First-principles data

Calculations on the reaction Nb-O + H2S → Nb-SH + H-O of one molecule with one Nb-O bond in amorphous phase of Nb2O5 (in the product state after cleavage of one typical Nb–O bond (length 1.94 Å, Nb–O–Nb angle 166°, Nb center bound to 7 O, departing O to 2 Nb)) with r2SCAN+rVV10 (remark: a learned potential made the glass; other bonds change too; the attacked bond doesn't fully break) yield a Nb–O distance for the scissile bond (attacked to departing atom) of 2.17 Å, a Nb···S separation of the attacked centre and the guest molecule's S of 2.62 Å, an internuclear distance r from the transferred H to the S of the attacking molecule of 3.16 Å and a distance between the leaving O and the transferred H of 1.00 Å.

Calculations on the etch step (*Si)3SiCl + HF(g) → (*Si)2SiClF + *SiH (HF breaking the Si-Si back bond) on Si(111) surface with each topmost Si atom bonded to one H atom (A_cell = 1.15 nm²) with r2SCAN+rVV10 (remark: not checked against measurements) yield a binding energy of the reactant to the surface (negative if bound) of -0.23 eV.